First-principles data

Calculations on Al5GaZn (P4/mmm) with DFT-r2SCAN yield a CIELAB lightness of 93, a CIELAB red-green coordinate a* of 0.00, a CIELAB b* of -2 and a CIELAB chroma C* of 2.
Calculations on GeIn2K2O6 (C2/m) with DFT-r2SCAN yield an electron mass parallel to the a-axis of 0.31 m_0, an effective electron mass in the b direction of 0.31 m_0 and an out-of-plane (⊥ ab) electron effective mass m* of 0.51 m_0.
Calculations on C14H12N2O3 (P-1) with DFT-HSE06 yield a theoretical band-gap energy of 3.70 eV.
With r2SCAN+rVV10, we obtain for BaI6Th (Cc) an I 5p-band center vs. VBM (occupied states) of -1.29 eV.
With DFT-r2SCAN, we obtain for Sr3OsN3 (P63/m) an effective mass of conduction electrons within the a–b plane of 4.1 m_0 and a c-axis electron effective mass of 1.6 m_0.
With DFT-r2SCAN, we obtain for P4Rh6Sc (P-6) a real permittivity ε′ at 633 nm of 9.6 and an optical dielectric constant (imaginary part, 633 nm) of 20.
With DFT-r2SCAN, we obtain for SSn2Sr2Y2 (I4/mmm) a density of electronic states at ε_F of 0.18 per eV per atom.
Calculations on C16H28Cl6MnN4 (P-1) with r2SCAN+rVV10 yield a CBM effective mass of 3.60 m_0.
With r2SCAN+rVV10, we obtain for C6H8Cl2CuN4 (P-1) a net magnetization of 0.05 μB per atom.
With DFT-r2SCAN, we obtain for KAl(CO3)2 (R-3) an energy separation between the two highest valence bands of 0.00 eV.
With DFT-r2SCAN, we obtain for Al11Ta4Ti9 (Cmmm) a V_zz at the Ta nucleus of 7.23 ×10²¹ V/m², an electric field gradient asymmetry η at the tantalum nucleus of 0.65, a size of the Ta NMR quadrupolar coupling C_Q of 554 MHz and a highest-frequency Ta NQR line of 113 MHz.
With DFT-r2SCAN, we obtain for SrCa3Ag8 (R3m) (remark: metallic, and in good metals electrons carry most of the heat) a Pugh ratio (K/G) of 3.69, a longitudinal wave velocity of 3.45 km/s, a shear wave velocity of 1.54 km/s, a mean sound velocity v_m of 1.74 km/s, a T_D of 183 K and a minimum lattice thermal conductivity of 0.45 W/mK.